Calculated properties

B3LYP-D4/C-PCM run on the aqueous cleavage of the Si-O bond of Si(OH)3-OSi(OH)3 (a cluster model of SiO2) by HCl, 3 further explicit waters, etchant at 1 mol/L, its parts already together, associative path (remark: this method missed its lab check) finished: Gibbs free energy increase at 25 °C between the two points that define the ωB97M-V barrier = 102.6 kJ/mol
B3LYP-D4/C-PCM run on aqueous reaction In(OH)2(H2O)-OSi(OH)3 + HF (In–O cleavage, In silicate cluster model), pathway with the entering group first bound to the metal, at 1 M etchant with 3 more explicit waters (remark: this method missed its lab check; the metal has fewer neighbors than in many solids, so may react far more easily than its film; the metal may hold too few waters; ωB97M-V's barriers on metals are below measured ones; forms with a further bridge, which can be much lower, were left out) finished: Gibbs free energy increase at 25 °C between the two points that define the ωB97M-V barrier = 29.3 kJ/mol
B3LYP-D4/C-PCM run on aqueous cleavage of the Si-N bond of SiF3-N(SiH3)2 (a cluster model of silicon nitride) by NH2OH (by its O), 3 additional explicit water molecules, 1 M etchant, associative mechanism (remark: this method missed its lab check; ωB97M-V's Si-N barriers are far below those from measured etch rates) finished: Gibbs free energy increase at 25 °C between the two points that define the ωB97M-V barrier = 52.0 kJ/mol
B3LYP-D4/C-PCM run on aqueous cleavage of the Sn-O bond of Sn(CH3)(OH)2-OSn(OH)2CH3 (a cluster model of a tin-oxo resist) by HO2⁻ (keeping its O-O bond), pathway with the entering group first bound to the metal, at 1 M etchant with 3 more explicit waters (remark: this method missed its lab check; rough, as its top isn't a saddle; the metal has fewer neighbors than in many solids, so may react far more easily than its film; the metal may hold too few waters; ωB97M-V's barriers on metals are below measured ones; forms with a further bridge, which can be much lower, were left out) finished: Gibbs free energy increase at 25 °C between the two points that define the ωB97M-V barrier = 31.5 kJ/mol